When the (010) surface of Zr2Ti3Ge4 (P21/c) (6.9 Å film) is calculated with r²SCAN, the surface energy γ is 2.18 J/m2.

When Ta2SnO6(010) (C2/m) (t_film = 5.8 Å) is calculated with HISS, the VBM depth below vacuum is 6.93 eV.